Within r2SCAN+rVV10 on r2SCAN geometries, one impact of a neutral 25 eV Xe atom on Si(100)-2×1 fully covered by H-Si-Si-H dimers (normal incidence, b = 1.92 Å and 0.14 Å to Si atoms at 1.2 Å and 2.5 Å below the top respectively, Ts = 0 K) (remark: not checked against measurements; not converged with the k-mesh; one trajectory, not a mean) is found to have a lasting energy change of the relaxed slab holding the Xe and whatever left it, at rest, relative to the untouched slab and the free projectile of 12.12 eV.
The etch step HF(g) → F (on 1 Zr) + H (on 1 O), with the surface's Zr-F and Zr-F formed, and O-Zr and Zr-F parted (HF splitting its H-F bond, starting over Zr and O) on fluorinated m-ZrO2(-111) at 18.0 F/nm² (1.33 nm² supercell) was studied in HSE06-D3(BJ)//r2SCAN+rVV10 (remark: not checked against measurements; a higher saddle may lie on the way; the saddle covers only a later part of the step; the surface is metastable, as it has a lower form), where its E(TS) − E(adsorbed reactants) equals 1.12 eV and its barrier height relative to the separated reactants equals 0.46 eV.
Within r2SCAN-D4/SMD//B3LYP-D4, the wet-etch step in which aqueous HF2⁻ breaks the Ge-Si bond of the SiGe cluster model GeH2(SiH3)-SiH3 (etchant 1 mol dm⁻³, 1 additional explicit solvent water, direct route with no adduct) (remark: this method missed its lab check; with so few waters the barrier may be far off; ωB97M-V's barriers for Ge and SiGe are far above those from measured etch rates) is found to have a Δ‡G at 25 °C (greatest increase from the reactants or any preceding local minimum) of 152.8 kJ/mol and a per-bond log10 TST rate (rate in s⁻¹) for 1 M etchant at T = 25 °C of -14.0.
The point defect Sc_Hf in orthorhombic hafnium oxide (Pca21) (charge +1, spin 1, about C1 symmetry, nucleus: Hf with 7 O at 2.02 to 2.25 Å, 2.25 Å from the atom with the most spin) was studied in r2SCAN on HSE06 geometries (remark: a lower, rearranged state exists; the electron may be partly the host's own), where its net unpaired spin inside the atomic Voronoi polyhedron equals -0.012 electrons.